Calculated properties

Task: estimate the MS-B86bl result for the (010) surface plane of RbO2F2 [No. 12] (thickness t = 8.8 Å) (remark: doubtful: it includes the strain energy of another functional's geometry).
Answer: surface energy 0.1 J/m2

Q: What does optB88-vdW give for the (100) surface of CoPtNi2 [I4/mmm] (7.2 Å film) (remark: doubtful: it includes the strain energy of another functional's geometry)?
A: The surface energy is 2.5 J/m2.